Calculated properties

With r²SCAN+rVV10, we obtain for a free-standing (-111) film of 6 cation layers cut from monoclinic (P21/c) Hf0.5Zr0.5O2 (Hf and Zr in alternate planes, with 2 H2O taken up on each face, doped with 1 La for Hf and 1 interstitial H per 44 Å² cell, dopants in the outermost cation layer at the face with the higher vacuum level before doping) (remark: not checked against measurements; sensitive to the arrangement of H; the k-mesh can miss a band edge) an ionisation energy (face with the higher vacuum level before doping) of 6.38 eV, an ionisation energy (face with the lower vacuum level before doping) of 6.55 eV, an electron affinity (face with the higher vacuum level before doping) of 2.05 eV, an electron affinity (face with the lower vacuum level before doping) of 2.23 eV and a calculated band gap (counting any surface states) of 4.32 eV.
With r²SCAN+rVV10, we obtain for the reaction O-H* + O-GaMe2* → (O)2GaMe* + CH4 (later ligand exchange; following O-H* + GaMe3 → O-GaMe2* + CH4; the grafted Ga is bonded to one O and one OH of the surface) on hydroxylated m-HfO₂(1̄11) with 2.3 terminal and 2.3 bridging OH per nm² (1.31 nm² supercell) a highest occupied level of the slab (before the step, relative to vacuum) of -6.58 eV, a lowest unoccupied level of the slab (before the step, relative to vacuum) of -2.08 eV and a change in the cell's outward dipole (at the transition state, from the surface before the step) of 0.13 e Å.
Calculations on V_O containing one H in amorphous In_1Sn_1Zn_1O_x (mean of the values at the individual sites) with DFT-HSE06 (remark: a learned potential made the glass; not checked against measurements) yield a reaction energy per H of filling the vacancy from H2 gas (negative if favourable) (charge 0 when empty and +1 when filled, Fermi level at the conduction band minimum) of -0.44 eV and a reaction energy per H of filling the vacancy from H2 gas (negative if favourable) (charge +2 when empty and +1 when filled, Fermi level at the conduction band minimum) of -0.24 eV.
With r²SCAN molecular dynamics, we obtain for the recoil ejection of SiH from the surface of Si(100)-(2×1) where each dimer bears one OH on one atom and one H on the other, the OH all on the same side of the row (COM kick to SiH along the outward normal, 3 Si-Si bonds to slab, group's Si at depth 2.04 Å from topmost atom, A_cell = 1.18 nm², T = 0 K) (remark: not checked against measurements) an outward kinetic energy left to the SiH once it has escaped (estimated after a recoil of 9.598 eV) of 0.90 eV.
With one-shot HSE06 on r²SCAN+rVV10 orbitals and geometries, we obtain for a free-standing (100) film of 8 cation layers cut from rock salt (Fm-3m) MgO (2×2 cell, with 4 HF taken up on each face per 35 Å² cell) (remark: this method missed its lab check; sensitive to the arrangement of H; the k-mesh can miss a band edge) an ionisation energy (from the bulk band edge, mean of both faces) of 6.26 eV.
Calculations on a single Bi adatom at a square-microfacet (A-type) step on the Os(0001) surface with transition-state theory on PBEsol with r²SCAN+rVV10's prefactor (remark: the same calculation in r2SCAN+rVV10 missed its lab check on barriers) yield a rate per path of hopping along the step's foot (25 °C) of 460 s⁻¹, a rate per path of hopping along the step's foot (100 °C) of 41000 s⁻¹, a rate per path of hopping along the step's foot (250 °C) of 6.9e+06 s⁻¹ and a rate per path of hopping along the step's foot (400 °C) of 1.2e+08 s⁻¹.
With r²SCAN+rVV10, we obtain for an O atom (in C2H3O2; bonded to C, and to La of the surface; accepting an H bond from O) of the adsorbed product of the step OH* + AcOH → OAc* + H2O on hydroxylated (0001) surface of hexagonal La₂O₃ with 10.0 OH groups per nm² (adsorption density 0.83 nm⁻²) (remark: one of several forms of this termination; the surface is metastable, as it has a lower form; the product may have lower forms) a bond length O-C of 1.25 Å, a bond length O-La (to the surface) of 2.76 Å, a hydrogen-bond length from H to its acceptor (accepted from O) of 2.13 Å and a height above the adsorbate-free surface's top heavy atom of 1.0 Å.
Calculations on an α-In2Se3-type monolayer of Ga2Se2Te (Se-Ga-Se-Ga-Te from the bottom) (the polar form is the one with its fourfold metal below, in a form that is polar, but stacked as AbBaC, on the polar form's lattice) with r²SCAN+rVV10 (remark: not checked against measurements; the gap closes away from the polar form, so it's sensitive to the k-mesh) yield an energy relative to the polar form of 12.21 meV per 5-atom cell.
Calculations on interstitial H near the a-HfO₂/a-In₂O₃ interface (on the a-In₂O₃ side, 0.6 Å from interface 1, bonds: 1 O at charge +1, 2 Hf and 1 In at charge -1, Fermi level at the valence band maximum of a-In₂O₃, chemical potential from H₂ molecules) with DFT-r2SCAN (remark: one site in one model; not checked against measurements) yield a formation energy (charge 0) of 2.28 eV and a formation energy (charge -1) of 2.84 eV.
Calculations on a Ga atom (bonded to 4 O at 1.81 to 1.90 Å) in amorphous 3:2:1 indium-gallium-zinc oxide (quenched structure 3, no defects) with HSE06 on r²SCAN geometries (remark: such values missed their lab check; a learned potential made the glass; the sign means little, as η is near 1) yield a quadrupole coupling C_Q of ⁷¹Ga of -14.2 MHz.
Calculations on an added chlorine atom in amorphous Ta₅₀N₃₂O₁₈ (in one cell, at the highest saddle of the easiest endless path, with nearby atoms Ta 2.30, Ta 2.33, Ta 2.45, N 2.48, N 2.62, Ta 2.65, Ta 2.90 Å away, without zero-point energy) with DFT-r2SCAN (remark: not checked against measurements; a cell of the glass isn't fully settled; the settled glass's own saddles weren't calculated, which makes the barrier unsure; an unconverged hop may be higher; for H in metallic glasses such barriers are mostly above the measured ones; a learned potential made the glass) yield an activation energy of permeation (per atom, from Cl2 gas) of 3.68 eV.
With DFT-r2SCAN, we obtain for an In atom (bonded to 5 O and 1 H; to 6 O without the defect; 2.19 Å from the defect) at an O vacancy holding two H (charge 0; as two H on metals; the missing O was bonded to 1 Ga and 3 Zn; nearest metals Zn at 1.9 Å, Zn at 2.0 Å, Zn at 2.5 Å, Ga at 3.2 Å and Zn at 3.3 Å) in amorphous 2:1:3 indium-gallium-zinc oxide (remark: not checked against measurements; a learned potential made the glass; with the core hole its sign may differ) an initial-state In 1s binding-energy shift (relative to its element's mean in the defect-free film) of -0.12 eV and an initial-state In 1s binding-energy shift (relative to the same atom without the defect) of 0.12 eV.
With DFT-r2SCAN, we obtain for a Ga atom (bonded to 4 O at 1.80 to 1.91 Å) in gallium zinc oxide (amorphous, 2 Ga per 1 Zn) (quenched structure 3, no defects) (remark: such values missed their lab check; a learned potential made the glass) a quadrupole coupling C_Q of ⁷¹Ga of -19.8 MHz and a field-gradient asymmetry η of 0.89.
Calculations on Mo at the Al position in ordered In₀.₂₅Al₀.₇₅P in P4̄3m, no. 215 (ordered phase of the alloy) with DD-RSH-CAM yield a zero phonon line (electron capture at charge +1) of 1.31 eV, a relaxation energy (electron capture at charge +1) of 0.23 eV, a mean phonon energy (electron capture at charge +1) of 38 meV, a lower bound on the Huang Rhys factor (electron capture at charge +1) of 6.0, a classical barrier to nonradiative capture (electron capture at charge +1) of 1.26 eV and an emission peak if radiative (electron capture at charge +1) of 1.08 eV.
Calculations on the band of the antisymmetric C-H stretch of CH2 bonded to C and Ru (one mode per cell) at the reacting site after the step Pt(MeCp)Me3 → C9H15Pt* + H* (Pt(MeCp)Me3 dissociates at a C-H bond of the ring's methyl) on clean Ru(0001) (cell area 1.0 nm²) with DFT-PBEsol (remark: such values missed their lab check in r2SCAN+rVV10; the product may have lower forms) yield a harmonic wavenumber of 3058 cm-1.
Calculations on the aqueous cleavage of the Si-F bond of Si(OH)3-F by acid hydrolysis with H3O⁺ (6 further explicit waters, etchant at 1 mol/L, an alternative to the lowest path found, associative path) with LC-ωPBE-D3(BJ)/SMD//B3LYP-D4 (remark: this method missed its lab check; probably too high, as the hydronium must stay beside the bond) yield a Gibbs energy barrier at 25 °C (largest rise from the reactants or any minimum reached first) of 83.4 kJ/mol.
Calculations on an O atom (bonded to 2 In and 1 Ga; 3.31 Å from the defect) at an O vacancy holding one H (charge +1; as H on metal; the missing O was bonded to 1 In and 2 Ga; nearest metals Ga at 1.9 Å, In at 2.2 Å, Ga at 2.4 Å, Ga at 2.9 Å and Ga at 3.5 Å) in indium gallium oxide (amorphous, 1 In per 1 Ga) with DFT-r2SCAN (remark: not checked against measurements; a learned potential made the glass; without the cell's charged background, about 0.2 eV higher per unit of positive charge; with the core hole its sign may differ) yield an initial-state O 1s binding-energy shift (relative to its element's mean in the defect-free film) of 0.00 eV and an initial-state O 1s binding-energy shift (relative to the same atom without the defect) of 0.20 eV.
With r²SCAN+rVV10//rev-vdW-DF2, we obtain for SiHCl₂ on Co/Si-terminated CoSi(100) with 1.3 iPr-amd nm⁻² preadsorbed (1.56 nm² cell, iPr-amd: N,N'-diisopropylacetamidinate) (remark: the same calculation in rev-vdW-DF2 missed its lab check on clean surfaces; the slab's lower magnetic state isn't used; the clean surface's cell may differ in width) a change in adsorption energy from the clean surface (positive if weaker) of -0.26 eV.
With r²SCAN on HSE06 geometries, we obtain for Au at the Hf position in ordered Hf₀.₅Zr₀.₅O₂ in Pc, no. 7 (polar orthorhombic phase, Hf and Zr in alternate (001) planes, charge -2, spin 1/2, about C1 symmetry, nucleus: Zr with 7 O at 2.05 to 2.23 Å, 3.44 Å from the atom with the most spin) (remark: not checked against measurements) a quadrupole coupling eQVzz/h of ⁹¹Zr of -20.7 MHz.
With DFT-HSE06, we obtain for Sr at the In position in ordered In₀.₂₅Al₀.₇₅As in P4̄3m, no. 215 (ordered phase of the alloy) (remark: not checked against measurements) a transition level above valence band (+1/0) of 0.12 eV, a transition level below conduction band (+1/0) of 2.03 eV, a transition level above valence band (0/-1) of 0.49 eV and a transition level below conduction band (0/-1) of 1.66 eV.
Calculations on an N vacancy near the interface of HfO2 on GaN(0001) (1.5 Å into the GaN from interface 1, the Ga face, (0001), of GaN against HfO2, total charge +1, reaction: the N vacancy + H2 → 2 H on its cations) with DFT-HSE06 (remark: one path at one site in one model; the start was held apart, and is no minimum; may include a change elsewhere in the stack; the path dips below its end; not checked against measurements) yield a reaction energy (final less initial state) of -1.94 eV.
Calculations on Mg at the In position next to Mg at the In position in bixbyite In₂O₃ (charge -1, spin 1/2, on the In site with 6 O at a mean 2.18 Å and the In site with 6 O at a mean 2.19 Å, about C1 symmetry, nucleus: Mg with 6 O at 2.10 to 2.18 Å, part of the defect, 2.1 Å from the atom with the most spin) with DD-PBE0 on HSE06 geometries (remark: this charge is never the stable one; the sign means little, as η is near 1) yield a quadrupole coupling eQVzz/h of ²⁵Mg of 4.31 MHz.
Calculations on an O atom (bonded to 4 In; 2.82 Å from the defect) at an O vacancy holding one H (charge +1; as H on metal; the missing O was bonded to 3 In; nearest metals In at 2.0 Å, In at 2.3 Å, In at 2.3 Å, Zn at 3.0 Å and In at 3.4 Å) in amorphous In-Zn oxide (In:Zn = 5:1) with HSE06 on r²SCAN geometries (remark: such values missed their lab check; a learned potential made the glass) yield a quadrupole coupling C_Q of ¹⁷O of 1.95 MHz.
With r²SCAN+rVV10, we obtain for the reaction O(surface) + Br2(g) → 2 Br(surface) + 1/2 O2(g) on a-TiO₂(001) (a = anatase), initially bare, with 5.5 O per nm² each replaced by 2 Br (1.28 nm² surface cell) (remark: not checked against measurements; a rebuilt layer, which a real surface needn't reach; the starting surface has a lower form) a mean reaction energy (from zero up to this coverage) of 0.23 eV.